rhombohedral Bi6MoO12 [R-3], S dopant on an O site (next to 2 Bi), 1 in every 24 substituted by DD-r2SCANH (remark: doubtful: the cells may differ in a second way, such as a distortion that only some of them made, so their differences needn't come from the stated change) -> calculated largest spacing between adjacent energy levels near the Fermi level 3.361 eV, calculated E_LUMO − E_HOMO 3.361 eV
YSc5N6 [P4/mmm], Hf substituting for Sc (site 2 of 3), 1 in 20 by DFT-r2SCAN -> unit-cell parameter a 3.240 angstrom, unit-cell parameter c 13.69 angstrom, average of the 6 shortest interatomic distances from the doping site 2.233 angstrom, volume change per atom -0.096 %
tetragonal Ca4Pd2N [I4/mmm], neutral O at an interstitial site, 35-atom simulation cell, with respect to the elemental phases by DFT-r2SCAN -> formation enthalpy -4.06 eV
LaTlI, Sr substituting for La in a sheet, 1 in 8 by DFT-r2SCAN (remark: doubtful: the moment doesn't fit the electron count, so bands are partly filled on this k-mesh) -> M_tot per cell 0.556 μ_B, maximum local spin moment 0.032 μ_B
MgSnAt4, neutral At vacancy (next to 1 Mg and 2 Sn) in a sheet, supercell size: 36 atoms by rMS-RPBEl -> M_tot per cell 1 μ_B, maximum local spin moment 0.197 μ_B
tetragonal Ag4BiSb3O4S4 [I4mm] by SevenNet-l3i5+D3(BJ) (machine-learned potential) -> atomic volume 16.8 Å³ per atom
tetragonal Ba3Lu2O6 [I4/mmm], (101) surface, 8.4 Å thick layer by EV93 -> electron affinity χ 1.50 eV
Y2CF2, film with its surfaces parallel to the (11-20) planes, roughly 7 angstroms thick, using the ordered phase's crystallographic axes, outermost yttrium atoms replaced by lutetium by optB88-vdW -> ionisation energy 3.56 eV
Hf2TeSH2Br2 [Pm] by r2SCAN+rVV10 -> calculated VBM–CBM gap 1.82 eV
orthorhombic Ca2VO3 [Immm] by r2SCAN+D3(BJ) -> maximum local spin moment 2.320 μ_B
rhombohedral uranyl difluoride [R-3m], two-dimensional crystal, 4-layer slab by TASK -> electron affinity χ 6.27 eV
monoclinic strontium monofluorophosphate [P2_1/c], neutral O vacancy (site 2 of 3), supercell size: 24 atoms by DD-RSH-CAM -> calculated largest spacing between adjacent energy levels near the Fermi level 8.495 eV, calculated E_LUMO − E_HOMO 8.495 eV
hexagonal VSn [P6/mmm], (10-10) surface, 12.5 Å thick layer by PET-OMat-S (machine-learned potential) -> surface energy γ 1.33 J m-2
trigonal discandium carbide [P-3m1], Ge dopant on a C site, 25% Ge-doped by optB86b-vdW -> density of electronic states g(E) within roughly 0.4 eV on either side of the Fermi level 0.951 states/eV per atom
tetragonal EuRu2Si2 [I4/mmm] by DFT-PBEsol -> calculated VBM–CBM gap 0.00 eV
rhombohedral InGaCrAlO6 [R3] by DFT (LDA) -> directionally averaged hole effective mass (harmonic mean) 3.982 mₑ, GH 107.8 GPa, E_Hill 279.0 GPa, second-order elastic constant C11 402.7 GPa, second-order elastic constant C12 182.1 GPa, second-order elastic constant C13 143.0 GPa